{"compound": "isolated neutral H–Se atom pair", "system": "lowest-energy electronic solution found, vs. two non-interacting atoms", "method": "scalar-relativistic ωB97M-V", "remark": "not checked against measurements", "two-body interaction energy at 1.2 Å separation [eV]": -2.156}
{"compound": "In2O3 (amorphous)", "system": "In atom (with a share of the trapped electrons; neighbours O at 2.10, 2.18, 2.19 and 2.25 Å; nearest metal In at 2.83 Å; 3.87 Å from the defect) at interstitial H (charge -1; as a hydroxyl; nearest metals In at 2.6 Å, In at 2.7 Å, In at 2.8 Å, In at 2.8 Å and In at 3.1 Å)", "method": "r2SCAN", "remark": "not checked against measurements; a learned potential made the glass; it may ionize in a larger cell; metals trap two of the electrons, and in HSE06 such forms are almost never as stable as charge +1; includes a lasting rearrangement of the glass; without the cell's charged background, about 0.2 eV higher per unit of positive charge; with the core hole its sign may differ", "initial-state In 1s binding energy relative to the average for indium in the defect-free film [eV]": 0.24, "In 1s BE shift (initial state only, same atom, defective minus pristine) [eV]": 0.11}
{"compound": "reaction Al(C2H5)3(g) + 1/3 [CuI]3(g) → Cu(s) + Al(C2H5)2I(g) + 1/2 C2H4(g) + 1/2 C2H6(g)", "method": "ωB97M(2) with measured sublimation enthalpies", "remark": "the same calculation in ωB97M-V missed its lab check", "ΔH(298 K) of reaction [eV]": -0.54}
{"compound": "diamond cubic Si", "space_group": "Fd-3m", "system": "S on Si's site next to interstitial N, net spin 0 μB at charge +1 and 1 μB at charge 0", "method": "HSE06 + one-dimensional multiphonon theory", "remark": "depends on the cell's size; from an extrapolated curve; near or past the s-wave limit, so it only shows fast capture; such values missed their lab check badly, and real capture can be far faster", "direct NMP electron capture cross section, 300 K, charge state +1 [cm²]": 2e-13, "direct NMP electron capture cross section, 150 K, charge state +1 [cm²]": 4.3e-13, "direct NMP electron capture cross section, 450 K, charge state +1 [cm²]": 1.3e-13, "electron capture coefficient Cn at 300 K by direct multiphonon capture, initial charge state +1 [cm³/s]": 4.2e-06, "thermal activation energy of σn near 300 K, electron capture at q = +1 [eV]": -0.03}
{"compound": "N,N'-dimethylacetamidinate detachment step Al(N(CH3)2)2(Me-amd)(ad) → Al(N(CH3)2)2(ad) + Me-amd(ad) on the Al/Co-terminated (110) facet of CoAl", "system": "Me-amd: N,N'-dimethylacetamidinate", "method": "optB88-vdW//rev-vdW-DF2", "remark": "this method puts whole depositions too far uphill", "reaction energy relative to isolated adsorbed species, without coadsorbate interactions [eV]": -0.45}
{"compound": "CaSi2", "space_group": "R-3m", "system": "vacant Si site, Si site, Wyckoff 6c, nearest neighbor Si, dNN = 2.43 Å", "method": "RPBE + dilute-defect thermodynamics", "remark": "not checked against measurements", "effective E_f of the defect in stoichiometric material at low T [eV]": 2.39}
{"compound": "second intermediate in the aqueous cleavage of the Si-N bond of Si(NH2)2-NH in the ring Si(NH2)2NH(SiH2NH) (a cluster model of silicon nitride) by water (helped by H3PO4)", "system": "3 further explicit waters, etchant at 1 mol/L, associative path; at this point: adduct", "method": "ωB97M-V/SMD//B3LYP-D4", "Wiberg bond order (WBO) of the silicon–nitrogen bond to the leaving group": 0.39, "q_IAO(central Si) [e]": 1.74, "IAO charge q(N) of the leaving atom [e]": -0.95, "WBI(Si–O, new bond)": 0.67}
{"compound": "pristine Ru(0001)", "system": "surface Ru atom (bonded to 9 Ru, and to Cl of the adsorbate; level with the adsorbate-free surface's top heavy atom; one of 3 alike) beside reacted SiCl2 (split into ClSi (on Ru) and Cl (on Ru)), θ = 0.99 nm⁻²", "method": "r2SCAN on r2SCAN+rVV10 geometries", "remark": "other products may be lower", "ground-state QTAIM charge of Ru [e]": 0.08, "Ru Bader charge (core-hole state, incl. hole charge) [e]": -0.20}
{"compound": "gas-phase dissociative electron attachment e⁻ + Hf(OMe)3 → Hf(OMe)2⁻ + OCH3", "method": "r2SCAN-D4//ωB97X-D3(BJ)", "remark": "not checked against measurements", "0 K thermochemical threshold energy [eV]": 4.69}
{"compound": "gas-phase reaction GeEt3 → GeEt2 + Et", "method": "a collision-limit estimate on PBE0-D3(BJ)", "remark": "not checked against measurements", "log10 of the upper limit to the high-pressure-limit rate constant (s⁻¹) at 200 °C": -1.7, "log10 of the upper limit to the high-pressure-limit rate constant (s⁻¹) at 300 °C": 2.1, "log10 of the upper limit to the high-pressure-limit rate constant (s⁻¹) at 400 °C": 4.7}
{"compound": "step from cyclo[C(CHCH)CHCHCHCHCH]* and O* (initial state) to cyclo[C(CHCH)CCHCHCHCH]* and OH* (final state) on the Mo(321) facet", "method": "harmonic transition-state theory on RPBE//rev-vdW-DF2", "remark": "the barrier may be too low, as DFT didn't follow the whole path", "log10(k_rev/s⁻¹) at 300 °C, per site at unit coverages": 7.8}
{"compound": "the gas-phase reaction Ga(NH2)(NMe2)2 → Ga(NMe2)2 + NH2", "method": "PBE0-D3(BJ)", "reactant Ga-N distance to the leaving group [Å]": 1.819, "Σ(Wiberg-Mayer bond orders) to the leaving ligand": 0.96, "relaxed force constant of the breaking bond [N/m]": 298, "sum of Bader atomic charges over the leaving ligand in the reactant [e]": -0.57, "electronic dissociation energy with fragments kept at their geometries in the reactant [kJ mol⁻¹]": 378}
{"compound": "an adatom of Au on free-standing monolayer WS2 (2H) under 2% biaxial compression", "method": "rev-vdW-DF2", "stable charge state at midgap Fermi level [e]": 0.00}
{"compound": "gaseous BH(NHMe)2⁺", "system": "doublet, cation of: bis(methylamino)borane", "method": "ωB97X-D3(BJ)", "net atomic charge of boron in the Hirshfeld scheme [e]": 0.22, "Hirshfeld atomic charge of the terminal H on the B centre [e]": -0.02, "Hirshfeld charge on each methylamido ligand [e]": 0.40, "Hirshfeld ρs(B)": -0.04, "integrated spin density on the monoatomic H ligand of the central B (Hirshfeld partitioning)": -0.01, "Hirshfeld spin population on each methylamido ligand": 0.52}
{"compound": "BN", "space_group": "F-43m", "system": "interstitial N, charge 0, spin 1/2, about D2 symmetry, nucleus: N with 1 N at 1.27 Å and 2 B at 1.44 Å, part of the defect and with the most spin, mean of 2 alike", "method": "HSE06", "nitrogen-14 hyperfine interaction tensor eigenvalue closest to zero [MHz]": -11.2, "¹⁴N A-tensor eigenvalue of intermediate magnitude [MHz]": -11.4, "A(¹⁴N) principal value (largest in magnitude) [MHz]": 59.1, "core polarisation term of the ¹⁴N isotropic HFCC [MHz]": -22.9}
{"compound": "zinc-blende GaAs", "space_group": "F-43m", "system": "Ga-site Cr, M_tot = 3 μ_B at q = 0, M_tot = 4 μ_B at q = -1", "method": "HISS", "remark": "such values missed their lab check", "emission bandwidth at 0 K for electron capture by a center of charge 0 [eV]": 0.11, "emission FWHM at 0 K for hole capture in charge state -1 [eV]": 0.12}
{"compound": "cubic GaP", "system": "gallium–phosphorus divacancy, charge -3, spin 1/2, about Cs symmetry, nucleus: Ga with 4 P at 2.35 to 2.37 Å, 3.98 Å from the atom with the most spin", "method": "PBEsol on HSE06 geometries", "atomic spin population (Voronoi partitioning) [electrons]": 0.025}
{"compound": "SiO2 (amorphous, 4.1 surface F per nm²)", "system": "surface O atom (bonded to 2 Si; 2.7 Å below the surface's top heavy atom; one of 14 alike)", "method": "PBEsol ΔSCF on r2SCAN+rVV10 geometries", "remark": "its lab check passed, but had no case like this; one small patch, and a learned potential made the glass; the surface is metastable, as it has a lower form", "binding energy Eb of the oxygen 1s level with respect to the vacuum level on a scale anchored to one measured peak [eV]": 538.78, "ΔBE(O 1s) vs. the substrate peak [eV]": 0.01}
{"compound": "diamond-cubic Ge", "system": "interstitial vanadium atom, M_tot = 3 μ_B at q = +2, M_tot = 4 μ_B at q = +1", "method": "HISS", "ΔQ (+2/+1) [amu^½ Å]": 0.76, "peak atomic displacement for the +2/+1 charge-state pair [Å]": 0.02}
{"compound": "Nb", "space_group": "Im-3m", "system": "monovacancy", "method": "r2SCAN", "relaxation volume V_rel calculated with a supercell of 216 lattice sites [Å³]": -8.2, "separation between the vacancy center and the closest niobium atom [Å]": 2.73}
{"compound": "gaseous CdBr", "system": "name: cadmium monobromide", "method": "ωB97X-D3(BJ)", "net atomic charge of cadmium in the Hirshfeld scheme [e]": 0.35, "net atomic charge of bromine in the Hirshfeld scheme [e]": -0.35, "Hirshfeld ρs(Cd)": 0.81, "Hirshfeld ρs(Br)": 0.19}
{"compound": "amorphous phase of In-Ga-Zn-O with 1:2:1 cation stoichiometry", "system": "Zn atom (with a share of the trapped electrons; neighbours O at 1.95, 1.99 and 2.07 Å; nearest metal In at 2.67 Å; 1.75 Å from the defect) at an O vacancy holding one H (charge -1; as H on metal; the missing O was bonded to 3 Ga; nearest metals In at 1.6 Å, Zn at 1.7 Å, In at 2.6 Å, Ga at 2.7 Å and Zn at 3.9 Å)", "method": "LAK on r2SCAN geometries", "remark": "such values missed their lab check; a learned potential made the glass; metals trap two of the electrons, and in HSE06 such forms are almost never as stable as charge +1", "QCC C_Q for Zn-67 [MHz]": 17.4, "electric field gradient asymmetry parameter": 0.24}
{"compound": "the gas-phase reaction TiCl3(NEt2) → TiHCl3 + EtN=CHMe", "method": "ωB97M-V//PBE0-D3(BJ)", "remark": "not checked against measurements", "reaction enthalpy at 298 K [kJ mol⁻¹]": 208.1, "reaction free energy at 298 K and 1 bar [kJ mol⁻¹]": 155, "reaction free energy at 500 K and 1 bar [kJ mol⁻¹]": 116, "reaction free energy at 700 K and 1 bar [kJ mol⁻¹]": 77}
{"compound": "Ga2O3 (amorphous)", "system": "O atom (neighbours Ga at 1.91 Å (which has 4 O), Ga at 1.91 Å (4 O), Ga at 1.99 Å (5 O), Ga at 2.23 Å (5 O)), pristine, quenched model 3, 1 eV broadening, energies calibrated against the measured ZnO peak", "method": "r2SCAN with half a core hole", "remark": "such values missed their lab check; a learned potential made the glass", "rising-edge energy at 0.25 Mb in the O K-edge absorption spectrum [eV]": 533.21, "centroid energy of the O K-edge absorption spectrum between 528 and 548 eV [eV]": 539.37, "O K-edge XAS peak position (1st of 3 peaks) [eV]": 534.9, "position of the 2nd of 3 oxygen K-edge absorption peaks [eV]": 538.1, "O K-edge absorption peak energy (3rd of 3 peaks) [eV]": 543.5}